Computed values

Q: What does LDA (VWN) give for Co1 H3 Zr1 (Cmcm, No. 63) (ferromagnetic order) (remark: doubtful)?
A: The maximum local spin moment is 0.000 Bohr magnetons.

Q: What does DFT-r2SCAN give for Ag1 Fe1 O4 P1 (P2<sub>1</sub>/c, No. 14)?
A: The maximum local spin moment is 3.630 Bohr magnetons.

Task: estimate the DFT-PBEsol result for Ce1 Zn5 (P6/mmm, No. 191).
Answer: maximum local spin moment 0.462 Bohr magnetons

Task: estimate the DFT-PBEsol result for Al8 Ca1 Eu1 (Cmmm, No. 65).
Answer: maximum local spin moment 7.026 Bohr magnetons

Q: What does DFT-PBE give for Mn3 Pd5 Sn2 (R-3m, No. 166)?
A: The maximum local spin moment is 4.020 Bohr magnetons.

Q: What does DFT-r2SCAN give for Al2 Eu1 Si2 (P-3m1, No. 164) (uniaxial ε_[0001] = +1.5%, ε<sub>⊥</sub> = 0)?
A: The maximum local spin moment is 6.472 Bohr magnetons.

Q: What does DFT-r2SCAN give for Mn3 O12 Y4 Zn1 (P-1, No. 2)?
A: The maximum local spin moment is 3.750 Bohr magnetons.

Task: estimate the DFT-r2SCAN result for Cd1 Cr1 F7 K2 (Imma, No. 74).
Answer: maximum local spin moment 2.870 Bohr magnetons

Q: What does DFT-r2SCAN give for Li1 Mn1 O4 Rh1 (Imma, No. 74) (under uniaxial strain of +2% in the [100] direction)?
A: The maximum local spin moment is 2.922 Bohr magnetons.

Task: estimate the DFT-PBE result for Al10 Ga2 Mn3 (Cm, No. 8).
Answer: maximum local spin moment 0.400 Bohr magnetons

Q: What does LDA+U give for Co3 F8 Li2 (R-3m, No. 166)?
A: The maximum local spin moment is 2.697 Bohr magnetons.

Task: estimate the revPBE result for MnGeO4 (Cmmm).
Answer: maximum local spin moment 2.603 Bohr magnetons